We ran DFT-r2SCAN on Sc8AsSe3S4 (R-3m) and found that its Sc–S nearest-neighbor distance is 2.57 angstrom, its Sc–As nearest-neighbor distance is 2.69 angstrom and its Sc–Se nearest-neighbor distance is 2.77 angstrom. When tetragonal Mo5Ta4 (I4/mmm, No. 139) is calculated with DFT-r2SCAN, the Ta–Mo nearest-neighbor distance is 2.74 angstrom and the Mo–Mo nearest-neighbor distance is 2.78 angstrom. When orthorhombic NiPtRuU (Pmmm, No. 47) is calculated with DFT-r2SCAN, the Ni–Pt nearest-neighbor distance is 2.72 angstrom and the U–Ru nearest-neighbor distance is 2.72 angstrom. When Ba3EuI8 (I4/mmm) is calculated with r2SCAN+rVV10, the Eu–I nearest-neighbor distance is 3.46 angstrom and the Ba–I nearest-neighbor distance is 3.56 angstrom. When monoclinic C13H11N3O2 (Cc, No. 9) is calculated with r2SCAN+rVV10, the H–N nearest-neighbor distance is 1.03 angstrom, the C–H nearest-neighbor distance is 1.08 angstrom, the O–N nearest-neighbor distance is 1.24 angstrom, the C–N nearest-neighbor distance is 1.29 angstrom and the C–C nearest-neighbor distance is 1.37 angstrom. We ran DFT-r2SCAN on monoclinic NpO6Ra3 (C2/m, No. 12) and found that its Np–O nearest-neighbor distance is 2.07 angstrom and its Ra–O nearest-neighbor distance is 2.68 angstrom. When monoclinic B21H18K (C2, No. 5) is calculated with DFT-r2SCAN, the B–H nearest-neighbor distance is 1.17 angstrom, the B–B nearest-neighbor distance is 1.74 angstrom and the K–H nearest-neighbor distance is 2.74 angstrom. We ran DFT-r2SCAN on tetragonal Ir2MoNb (P4/mmm, No. 123) and found that its Mo–Ir nearest-neighbor distance is 2.78 angstrom and its Nb–Ir nearest-neighbor distance is 2.78 angstrom. We ran DFT-r2SCAN on tetragonal Nb6PdRh (I4/mmm, No. 139) and found that its Nb–Nb nearest-neighbor distance is 2.81 angstrom, its Nb–Pd nearest-neighbor distance is 2.82 angstrom and its Nb–Rh nearest-neighbor distance is 2.82 angstrom. We ran r2SCAN+rVV10 on monoclinic S3Sn2Sr (P21/c, No. 14) and found that its Sn–S nearest-neighbor distance is 2.57 angstrom and its Sr–S nearest-neighbor distance is 2.92 angstrom. When orthorhombic RhRu3 (Pmmn, No. 59) is calculated with DFT-r2SCAN, the Ru–Ru nearest-neighbor distance is 2.64 angstrom and the Ru–Rh nearest-neighbor distance is 2.65 angstrom. We ran DFT-r2SCAN on monoclinic Mo4Ta4W3 (C2/m, No. 12) and found that its W–Mo nearest-neighbor distance is 2.73 angstrom, its Ta–W nearest-neighbor distance is 2.74 angstrom and its Ta–Mo nearest-neighbor distance is 2.75 angstrom. We ran DFT-r2SCAN on trigonal Li2N2Pu (P-3m1, No. 164) and found that its Li–N nearest-neighbor distance is 2.07 angstrom and its Pu–N nearest-neighbor distance is 2.37 angstrom. When tetragonal ScSn2Zr2 (P4/mbm, No. 127) is calculated with DFT-r2SCAN, the Zr–Sn nearest-neighbor distance is 2.92 angstrom and the Sc–Sn nearest-neighbor distance is 2.96 angstrom. When tetragonal BiLa8Si5 (I-4, No. 82) is calculated with DFT-r2SCAN, the La–Si nearest-neighbor distance is 3.05 angstrom and the La–Bi nearest-neighbor distance is 3.25 angstrom. When tetragonal Sb2SnZr5 (I4/mcm, No. 140) is calculated with DFT-r2SCAN, the Sn–Sn nearest-neighbor distance is 2.84 angstrom, the Zr–Zr nearest-neighbor distance is 2.84 angstrom and the Zr–Sb nearest-neighbor distance is 2.95 angstrom. When cubic BaGe3Pt3 (Pm-3n, No. 223) is calculated with DFT-r2SCAN, the Pt–Ge nearest-neighbor distance is 2.43 angstrom and the Ba–Pt nearest-neighbor distance is 3.84 angstrom. When hexagonal CuGaMn (P-62m, No. 189) is calculated with DFT-r2SCAN, the Cu–Ga nearest-neighbor distance is 2.49 angstrom and the Mn–Cu nearest-neighbor distance is 2.61 angstrom. When tetragonal AuInTe2 (P-4m2, No. 115) is calculated with r2SCAN+rVV10, the Au–Te nearest-neighbor distance is 2.72 angstrom and the In–Te nearest-neighbor distance is 2.83 angstrom. We ran DFT-r2SCAN on monoclinic As4Ni4Ti2Zr (Pm, No. 6) and found that its Ni–As nearest-neighbor distance is 2.30 angstrom, its Zr–As nearest-neighbor distance is 2.60 angstrom and its Ti–As nearest-neighbor distance is 2.62 angstrom. When Ca3Zn2Ga3 (Cmcm) is calculated with DFT-r2SCAN, the Zn–Ga nearest-neighbor distance is 2.57 angstrom and the Ca–Ga nearest-neighbor distance is 3.10 angstrom. When triclinic C16H10CdCl2N10S2 (P-1, No. 2) is calculated with r2SCAN+rVV10, the C–H nearest-neighbor distance is 1.08 angstrom, the C–N nearest-neighbor distance is 1.18 angstrom, the C–S nearest-neighbor distance is 1.63 angstrom, the C–Cl nearest-neighbor distance is 1.74 angstrom and the Cd–N nearest-neighbor distance is 2.30 angstrom. When monoclinic GeO6OsSr (C2, No. 5) is calculated with DFT-r2SCAN, the Os–O nearest-neighbor distance is 1.85 angstrom, the Ge–O nearest-neighbor distance is 1.86 angstrom and the Sr–O nearest-neighbor distance is 2.50 angstrom. When hexagonal Al3Nb2Zn (P63/mmc, No. 194) is calculated with DFT-r2SCAN, the Al–Al nearest-neighbor distance is 2.50 angstrom, the Zn–Al nearest-neighbor distance is 2.54 angstrom and the Nb–Al nearest-neighbor distance is 2.94 angstrom. We ran r2SCAN+rVV10 on orthorhombic ordered CsI0.75Cl0.25 (Cmmm, No. 65) and found that its Cs–Cl nearest-neighbor distance is 3.58 angstrom and its Cs–I nearest-neighbor distance is 3.75 angstrom. We ran r2SCAN+U on tetragonal CrGaMgO4 (P4122, No. 91) and found that its Mg–O nearest-neighbor distance is 1.97 angstrom, its Ga–O nearest-neighbor distance is 1.99 angstrom and its Cr–O nearest-neighbor distance is 2.00 angstrom. When Sc3AuN (Imma) is calculated with DFT-r2SCAN, the Sc–N nearest-neighbor distance is 2.22 angstrom and the Sc–Au nearest-neighbor distance is 2.72 angstrom. When cubic Rh2SbSc (Fm-3m, No. 225) is calculated with DFT-r2SCAN, the Rh–Sb nearest-neighbor distance is 2.78 angstrom and the Sc–Rh nearest-neighbor distance is 2.78 angstrom. When monoclinic Ag2Cu3Pd2 (C2/m, No. 12) is calculated with DFT-r2SCAN, the Cu–Cu nearest-neighbor distance is 2.56 angstrom, the Pd–Cu nearest-neighbor distance is 2.56 angstrom and the Cu–Ag nearest-neighbor distance is 2.67 angstrom. When Cu2Al (P-3m1) is calculated with DFT-r2SCAN, the Cu–Al nearest-neighbor distance is 2.48 angstrom and the Cu–Cu nearest-neighbor distance is 2.53 angstrom. We ran DFT-r2SCAN on FrGa3 (I-4m2) and found that its Ga–Ga nearest-neighbor distance is 2.48 angstrom, its Fr–Ga nearest-neighbor distance is 3.76 angstrom and its Fr–Fr nearest-neighbor distance is 3.78 angstrom. We ran DFT-r2SCAN on monoclinic Ca2MgS4Sc (P2/m, No. 10) and found that its Mg–S nearest-neighbor distance is 2.63 angstrom, its Sc–S nearest-neighbor distance is 2.65 angstrom and its Ca–S nearest-neighbor distance is 2.79 angstrom.